DFT results

1. B impurity at the Sigma 11 (113) symmetric tilt boundary about [1-10] in fcc Cu, substitutional at a Cu site 1.2 Å from the GB plane, one solute per 0.85 nm²: r2SCAN meta-GGA (remark: this method missed its lab check) segregation energy relative to an interstitial site in bulk Cu (negative = favorable segregation) -0.21 eV